formula  symmetry  case  theory  average DOS within approximately ±0.4 eV of the Fermi level [states/eV per atom]
NiCuAl2 intermetallic  Fm-3m  zinc substituting for aluminum (Zn_{Al}), 1/16 substitution  r2SCAN  0.240